Simulation summary

Li4Pd3AuPb4 [C222]
functional: PBEsol
V/N: 20.4 Å³ per atom